crystal  symmetry  functional  frequency of the lowest Γ-point optical mode (negative values denote imaginary frequencies) [1/cm]
tetragonal GaBP<sub>2</sub>  P-4m2, no. 115  DFT-PBEsol  162.5